Computed values

We ran r2SCAN+rVV10 on a film of Re(0001) (P63/mmc) on GeO2(100) (P42/mnm), coincidence cell 3 and found that its shortest nearest-neighbour distance across the interface is 1.98 Å and its interface dipole is -0.742 eV. When a film of ZrN(100) (Fm-3m) on MnTe(10-10) (P63/mmc) is calculated with r2SCAN+rVV10, the shortest nearest-neighbour distance across the interface is 3.05 Å and the interface dipole is -2.44 eV. We ran r2SCAN+rVV10 with HSE06 band edges on P-3m1 SrZn2P2(10-11) on Fm-3m MgS(100) and found that its Ev(SrZn2P2) - Ev(MgS) is 1.91 eV and its Ec(SrZn2P2) - Ec(MgS) is -0.484 eV. When a HfS2/ZrSSe van der Waals heterostructure is calculated with r2SCAN+rVV10 with HSE06 band edges, the Ec(HfS2) - Ec(ZrSSe) is 0.0821 eV.